Simulation summary

| formula | space group | system | method | remark | surface formation energy [J/m2] | experiment |
|---|---|---|---|---|---|---|
| PtTe2 | P-3m1 | (11-20) surface, 10.1 Å film | MACE-MPA-0 (machine-learned potential) | - | 0.66 | - |
| HfWO4 | Cmmm | (010) surface, 3.5 Å film | r2SCAN | - | 1.30 | - |
| Hf2VRh | P4/mmm | (110) surface, 9.1 Å film | PBEsol | - | 2.11 | - |
| Si3CGe2 | P3m1 | (11-20) surface, 7.3 Å film | PET-OMat-S (machine-learned potential) | - | 0.58 | - |
| beta-Mg₂P₂O₇ | No. 12 | (110) surface plane, 5.0 Å thick | PBE | doubtful: it includes the strain energy of another functional's geometry | 0.51 | - |
| intermetallic NaSn₂ | No. 69 | (100) surface plane, 7.0 Å thick | PBEsol | - | 0.36 | - |
| Hf₂CSi | No. 31 | (100) surface plane, 8.0 Å thick | r²SCAN+rVV10+SOC | doubtful: it includes the strain energy of another functional's geometry | 2.26 | - |
| Sn₂GePb | No. 156 | (112̄0) surface plane, 6.7 Å thick | PBEsol | - | 0.46 | - |
| rutile TiO₂ | No. 136 | (001) surface plane, 7.3 Å thick | PBEsol | doubtful: it includes the strain energy of another functional's geometry | 1.79 | TiO2 (rutile, P42/mnm): mean surface energy = 2.2 J/m² (calorimetry) |
| HfZr₂N₃ (hafnium zirconium nitride) | No. 12 | (100) surface plane, 20.6 Å thick | PBE | - | 1.40 | - |
| rocksalt MnO | No. 225 | (001) surface plane, 11.1 Å thick | PBE | not the ground state | 0.51 | - |
| MgSiAs₂ | No. 156 | (112̄0) surface plane, 10.1 Å thick | PBEsol+D3(BJ) | doubtful: it includes the strain energy of another functional's geometry | 0.58 | - |